We ran LAK + a wind-force scattering model on the jump of one host Ta atom into a neighboring Ta vacancy in Al3Ta (I4/mmm) (3.84 Å jump with fractional vector 0, -1, 0, D022 structure) (remark: the same calculation in r2SCAN missed its lab check; the scattering model may not suit this case; may be far off, as the crystal has few carriers; another atom leaves its site on the way; its sign is often wrong in transition metals) and found that its wind effective valence times resistivity, K, with the current parallel to the atomic jump (negative sign for a wind force along the electron flow) is -572 uOhm cm.
We ran RPBE + a wind-force scattering model on the hop of a single Sn impurity into an adjacent Nb vacancy in Nb (Im-3m, #229) (jump distance 2.86 Å, fractional displacement (0.5, 0.5, 0.5)) (remark: the same calculation in r2SCAN missed its lab check; its sign is often wrong in transition metals) and found that its wind effective valence times resistivity, K, with the current parallel to the atomic jump (negative sign for a wind force along the electron flow) is 87 uOhm cm.
When the hop of a host Ru atom into an adjacent Ru vacancy in ruthenium silicide Ru2Si (Pnma, #62) (jump distance 2.76 Å, (Δx, Δy, Δz) = (-0.18, -0.5, -0.22) fractional, start: Ru on 4c, dNN(Ru-Si) = 2.45 Å, end: Ru on 4c, dNN(Ru-Si) = 2.44 Å) is calculated with r2SCAN + a wind-force scattering model (remark: this method missed its lab check; its sign is often wrong in transition metals), the wind effective valence times resistivity, K, with the current parallel to the atomic jump (negative sign for a wind force along the electron flow) is 37 uOhm cm, the electron-wind coefficient K = Z*_wind ρ for current along b (negative for a push along the electron flow) is -73 uOhm cm and the K (= ρ·Z_wind, j ∥ c, negative along the electron flow) is 155 uOhm cm.
When the hop of a host Sc atom into an adjacent Sc vacancy in intermetallic Al3Sc (Pm-3m, #221) (jump distance 4.09 Å, fractional displacement (1, 0, 0)) is calculated with LAK + a wind-force scattering model (remark: the same calculation in r2SCAN missed its lab check; may depend on the cell's size; another atom leaves its site on the way; its sign is often wrong in transition metals), the wind effective valence times resistivity, K, with the current parallel to the atomic jump (negative sign for a wind force along the electron flow) is -272 uOhm cm.
When the hop of a host Al atom into an adjacent Al vacancy in intermetallic Al8Mo3 (C2/m, #12) (2.65 Å hop between equivalent Al 4i sites (nearest neighbor Al at 2.65 Å), jump vector (-0.04, -0.5, 0.18) in fractional coordinates, β = 101°) is calculated with LAK + a wind-force scattering model (remark: the same calculation in r2SCAN missed its lab check; the scattering model may not suit this case; may be far off, as the crystal has few carriers; the calculated sign isn't robust; its sign is often wrong in transition metals), the wind effective valence times resistivity, K, with the current parallel to the atomic jump (negative sign for a wind force along the electron flow) is -722 uOhm cm.
We ran PBEsol + a wind-force scattering model on the hop of a single Ni impurity into an adjacent Mo vacancy in Mo (Im-3m, #229) (jump distance 2.73 Å, fractional displacement (0.5, 0.5, 0.5)) (remark: the same calculation in r2SCAN missed its lab check; its sign is often wrong in transition metals) and found that its wind effective valence times resistivity, K, with the current parallel to the atomic jump (negative sign for a wind force along the electron flow) is -124 uOhm cm.
We ran RPBE + a wind-force scattering model on the hop of a host Co atom into an adjacent Co vacancy in cobalt silicide CoSi2 (Fm-3m, #225) (jump distance 3.76 Å, fractional displacement (0, 0.5, 0.5)) (remark: the same calculation in r2SCAN missed its lab check; its sign is often wrong in transition metals; the jump passes through an intermediate minimum) and found that its wind effective valence times resistivity, K, with the current parallel to the atomic jump (negative sign for a wind force along the electron flow) is -535 uOhm cm.
When the hop of a host Al atom into an adjacent Al vacancy in intermetallic HfAl (Cmcm, #63) (jump distance 3.25 Å, fractional displacement (1, 0, 0)) is calculated with PBEsol + a wind-force scattering model (remark: the same calculation in r2SCAN missed its lab check; its sign is often wrong in transition metals), the wind effective valence times resistivity, K, with the current parallel to the atomic jump (negative sign for a wind force along the electron flow) is 95 uOhm cm.
When the hop of a single Pd impurity into an adjacent Ag vacancy in Ag (Fm-3m, #225) (jump distance 2.9 Å, fractional displacement (0, 0.5, 0.5)) is calculated with LAK + a wind-force scattering model (remark: the same calculation in r2SCAN missed its lab check), the wind effective valence times resistivity, K, with the current parallel to the atomic jump (negative sign for a wind force along the electron flow) is -83 uOhm cm.
We ran PBEsol + a wind-force scattering model on the jump of one solute Hf atom into a neighboring Cu vacancy in Cu (Fm-3m) (2.53 Å jump with fractional vector 0, 0.5, 0.5) (remark: the same calculation in r2SCAN missed its lab check; may depend on the cell's size) and found that its wind effective valence times resistivity, K, with the current parallel to the atomic jump (negative sign for a wind force along the electron flow) is -205 uOhm cm.
We ran PBEsol + a wind-force scattering model on the hop of a host Ru atom into an adjacent Ru vacancy in Ru (P6_3/mmc, #194) (jump distance 2.64 Å, fractional displacement (0.33, 0.67, 0.5)) (remark: the same calculation in r2SCAN missed its lab check; its sign is often wrong in transition metals) and found that its wind effective valence times resistivity, K, with the current parallel to the atomic jump (negative sign for a wind force along the electron flow) is 148 uOhm cm.
When the jump of one host Al atom into a neighboring Al vacancy in Al5W (P6322) (2.75 Å jump with fractional vector 0.34, 0.34, 0.25, from the 2b Al site to the 6g Al site) is calculated with RPBE + a wind-force scattering model (remark: the same calculation in r2SCAN missed its lab check; the calculated sign isn't robust; its sign is often wrong in transition metals), the wind effective valence times resistivity, K, with the current parallel to the atomic jump (negative sign for a wind force along the electron flow) is -17 uOhm cm.
When the jump of one solute Fe atom into a neighboring Al vacancy in Al (Fm-3m) (2.83 Å jump with fractional vector 0, 0.5, 0.5) is calculated with RPBE + a wind-force scattering model (remark: the same calculation in r2SCAN missed its lab check; the functionals differ widely), the wind effective valence times resistivity, K, with the current parallel to the atomic jump (negative sign for a wind force along the electron flow) is -631 uOhm cm.
We ran r2SCAN + a wind-force scattering model on the jump of one solute Mo atom into a neighboring Ir vacancy in Ir (Fm-3m) (2.72 Å jump with fractional vector 0, 0.5, 0.5) (remark: this method missed its lab check; not relaxed in its magnetic state; its sign is often wrong in transition metals) and found that its wind effective valence times resistivity, K, with the current parallel to the atomic jump (negative sign for a wind force along the electron flow) is 187 uOhm cm.
We ran RPBE + a wind-force scattering model on the hop of a host Nb atom into an adjacent Nb vacancy in intermetallic Al3Nb (I4/mmm, #139) (D0_22 structure, jump vector (-1, 0, 0) in fractional coordinates, jump length 3.83 Å) (remark: the same calculation in r2SCAN missed its lab check; the scattering model may not suit this case; may be far off, as the crystal has few carriers; another atom leaves its site on the way; its sign is often wrong in transition metals) and found that its wind effective valence times resistivity, K, with the current parallel to the atomic jump (negative sign for a wind force along the electron flow) is -277 uOhm cm.
We ran RPBE + a wind-force scattering model on the hop of a host Si atom into an adjacent Si vacancy in lutetium silicide LuSi (Cmcm, #63) (jump distance 2.47 Å, fractional displacement (0, 0.16, -0.5)) (remark: the same calculation in r2SCAN missed its lab check; its sign is often wrong in transition metals) and found that its wind effective valence times resistivity, K, with the current parallel to the atomic jump (negative sign for a wind force along the electron flow) is 52 uOhm cm.
When the hop of a host Si atom into an adjacent Si vacancy in molybdenum silicide Mo5Si3 (I4/mcm, #140) (migration between Si sites from Wyckoff position 8h to 4a, jump distance 3.79 Å, fractional jump vector (-0.17, -0.33, 0.25)) is calculated with RPBE + a wind-force scattering model (remark: the same calculation in r2SCAN missed its lab check; its sign is often wrong in transition metals), the wind effective valence times resistivity, K, with the current parallel to the atomic jump (negative sign for a wind force along the electron flow) is 118 uOhm cm.
When the hop of a single Ru impurity into an adjacent Rh vacancy in Rh (Fm-3m, #225) (jump distance 2.69 Å, fractional displacement (0, 0.5, 0.5)) is calculated with PBEsol + a wind-force scattering model (remark: the same calculation in r2SCAN missed its lab check; not relaxed in its magnetic state; its sign is often wrong in transition metals), the wind effective valence times resistivity, K, with the current parallel to the atomic jump (negative sign for a wind force along the electron flow) is 57 uOhm cm.
We ran LAK + a wind-force scattering model on the hop of a host Si atom into an adjacent Si vacancy in rhodium silicide RhSi (Pnma, #62) (jump distance 3.09 Å, fractional displacement (0, -1, 0)) (remark: the same calculation in r2SCAN missed its lab check; may be far off, as the crystal has few carriers; its sign is often wrong in transition metals; the jump passes through an intermediate minimum) and found that its wind effective valence times resistivity, K, with the current parallel to the atomic jump (negative sign for a wind force along the electron flow) is 68 uOhm cm.
We ran PBEsol + a wind-force scattering model on the jump of one host Ti atom into a neighboring Ti vacancy in TiAl (P4/mmm) (2.81 Å jump with fractional vector 1, 0, 0) (remark: the same calculation in r2SCAN missed its lab check; the scattering model may not suit this case; not relaxed in its magnetic state; its sign is often wrong in transition metals) and found that its wind effective valence times resistivity, K, with the current parallel to the atomic jump (negative sign for a wind force along the electron flow) is -56 uOhm cm.
We ran r2SCAN + a wind-force scattering model on the hop of a host Mo atom into an adjacent Mo vacancy in intermetallic Mo3Al (Pm-3n, #223) (jump distance 2.47 Å, fractional displacement (0.5, 0, 0)) (remark: this method missed its lab check; the calculated sign isn't robust; its sign is often wrong in transition metals) and found that its wind effective valence times resistivity, K, with the current parallel to the atomic jump (negative sign for a wind force along the electron flow) is -107 uOhm cm.
We ran LAK + a wind-force scattering model on the jump of one host Sc atom into a neighboring Sc vacancy in ScSi (Cmcm) (3.49 Å jump with fractional vector -0.5, -0.22, -0.5) (remark: the same calculation in r2SCAN missed its lab check; its sign is often wrong in transition metals) and found that its wind effective valence times resistivity, K, with the current parallel to the atomic jump (negative sign for a wind force along the electron flow) is -200 uOhm cm.
We ran RPBE + a wind-force scattering model on the hop of a host Si atom into an adjacent Si vacancy in palladium silicide PdSi (Pnma, #62) (jump distance 3.45 Å, fractional displacement (0, -1, 0)) (remark: the same calculation in r2SCAN missed its lab check; its sign is often wrong in transition metals; the jump passes through an intermediate minimum) and found that its wind effective valence times resistivity, K, with the current parallel to the atomic jump (negative sign for a wind force along the electron flow) is -150 uOhm cm.
We ran LAK + a wind-force scattering model on the hop of a host Y atom into an adjacent Y vacancy in intermetallic Al3Y (P6_3/mmc, #194) (jump distance 4.29 Å, fractional displacement (0.33, 0.67, 0.5)) (remark: the same calculation in r2SCAN missed its lab check; may depend on the cell's size; its sign is often wrong in transition metals) and found that its wind effective valence times resistivity, K, with the current parallel to the atomic jump (negative sign for a wind force along the electron flow) is -256 uOhm cm.